At the r2SCAN level, Co5Mg2SiB2 (P4/mbm) shows a mean Bader atomic volume of magnesium of 4.8 Å³, a mean Bader atomic volume of cobalt of 12.8 Å³, a mean Bader atomic volume of silicon of 11.8 Å³ and a mean Bader atomic volume of boron of 8.2 Å³.

At the r2SCAN level, Ca3NbO6 (R-3) shows a mean Bader atomic volume of calcium of 12.1 Å³, a mean Bader atomic volume of niobium of 8.9 Å³ and a mean Bader atomic volume of oxygen of 16.3 Å³.

At the r2SCAN+rVV10 level, sulfurous oxychloride (P21/c) shows a mean Bader atomic volume of sulfur of 13.9 Å³, a mean Bader atomic volume of chlorine of 29.7 Å³ and a mean Bader atomic volume of oxygen of 18.0 Å³.

At the r2SCAN+U level, ZnV3O13P3 (P21) shows a mean Bader atomic volume of zinc of 11.5 Å³, a mean Bader atomic volume of vanadium of 8.4 Å³, a mean Bader atomic volume of phosphorus of 2.8 Å³ and a mean Bader atomic volume of oxygen of 14.9 Å³.

According to r2SCAN+rVV10, C16H12Cu2HgI4N2S (C2/c) has a mean Bader atomic volume of iodine of 47.6 Å³.

At the r2SCAN level, Au2KF7 (C2/c) shows a mean Bader atomic volume of potassium of 20.0 Å³, a mean Bader atomic volume of gold of 17.8 Å³ and a mean Bader atomic volume of fluorine of 15.5 Å³.

According to r2SCAN+rVV10, Cs2PbZn2Se4 (C2/m) has a mean Bader atomic volume of cesium of 37.7 Å³, a mean Bader atomic volume of lead of 25.1 Å³, a mean Bader atomic volume of zinc of 14.6 Å³ and a mean Bader atomic volume of selenium of 35.3 Å³.

According to r2SCAN, CsB3S5 (P212121) has a mean Bader atomic volume of cesium of 40.5 Å³, a mean Bader atomic volume of boron of 4.2 Å³ and a mean Bader atomic volume of sulfur of 31.0 Å³.

According to r2SCAN+U, CoFeF4 (Pnc2) has a mean Bader atomic volume of cobalt of 9.2 Å³, a mean Bader atomic volume of iron of 9.7 Å³ and a mean Bader atomic volume of fluorine of 13.1 Å³.

At the r2SCAN level, GaZnAg2Ca4 (R-3m) shows a mean Bader atomic volume of calcium of 15.1 Å³, a mean Bader atomic volume of silver of 34.7 Å³, a mean Bader atomic volume of zinc of 32.1 Å³ and a mean Bader atomic volume of gallium of 35.8 Å³.

At the r2SCAN+rVV10 level, SrGe2S5 (Fd-3m) shows a mean Bader atomic volume of strontium of 21.2 Å³, a mean Bader atomic volume of germanium of 12.3 Å³ and a mean Bader atomic volume of sulfur of 30.3 Å³.

At the r2SCAN level, CuMg4Li3 (P4/mmm) shows a mean Bader atomic volume of lithium of 4.0 Å³, a mean Bader atomic volume of magnesium of 25.3 Å³ and a mean Bader atomic volume of copper of 36.4 Å³.

According to r2SCAN, HfZr2IrAu2In3 (Amm2) has a mean Bader atomic volume of hafnium of 15.3 Å³, a mean Bader atomic volume of zirconium of 15.4 Å³, a mean Bader atomic volume of iridium of 24.1 Å³, a mean Bader atomic volume of gold of 27.3 Å³ and a mean Bader atomic volume of indium of 18.8 Å³.

At the r2SCAN level, Pt5Pd2Zr (Fmmm) shows a mean Bader atomic volume of zirconium of 11.4 Å³, a mean Bader atomic volume of palladium of 14.6 Å³ and a mean Bader atomic volume of platinum of 17.0 Å³.

According to r2SCAN, Ni6Si5 (P21/m) has a mean Bader atomic volume of nickel of 12.2 Å³ and a mean Bader atomic volume of silicon of 11.7 Å³.

According to r2SCAN, FeGeP6 (C2/m) has a mean Bader atomic volume of iron of 10.5 Å³, a mean Bader atomic volume of germanium of 13.8 Å³ and a mean Bader atomic volume of phosphorus of 17.3 Å³.